Compound & Space group & Functional & E_f [eV per atom] \\
\hline
Ca4Al4P4CN3 & I4mm & SevenNet-l3i5 (machine-learned potential) & -0.48 \\